At the r²SCAN level, an O atom (bonded to 1 In, 1 Ga and 2 Zn; 3.79 Å from the defect) at interstitial H (charge -1; as a hydroxyl; nearest metals Ga at 2.3 Å, Zn at 2.4 Å, Zn at 2.7 Å, Ga at 2.8 Å and In at 2.9 Å) in amorphous InGaZnO4 with a low mass density of 5.53 g cm⁻³ (remark: such values missed their lab check; a learned potential made the glass; metals trap two of the electrons, and in HSE06 such forms are almost never as stable as charge +1) shows a quadrupole coupling C_Q of ¹⁷O of 2.63 MHz and a field-gradient asymmetry η of 0.68.